compound	space group	method	electron band mass [m_0]
tetragonal barium tungsten molybdenum oxide Ba2WMoO8	I-4, No. 82	r2SCAN	4.60
orthorhombic aluminum selenide Al2Se3	Pnma, No. 62	r2SCAN	0.75
monoclinic C4H12CuN10O8	P21/c, No. 14	r²SCAN+rVV10	11.00
triclinic aluminum oxide Al2O3	P1, No. 1	r2SCAN	0.47